Computed values

| crystal | space group | theory | result |
|---|---|---|---|
| V3Sc2Na3O12 garnet | - | DD-r²SCANH | theoretical band gap 6.0 eV |
| γ-InSe | R3m | r2SCAN | modulus of elasticity in shear 11 GPa; elastic modulus 29 GPa |
| ScGdB4 | P6/mmm | r2SCAN | enthalpy of formation -0.7 eV atom⁻¹ |
| MoCrF6 | P321 | r²SCAN+U | maximum on-site magnetic moment 2.39 μ_B; μ_0M_s 0.00 T; energy gain of the FM state over the most stable alternative spin configuration -16 meV per magnetic atom |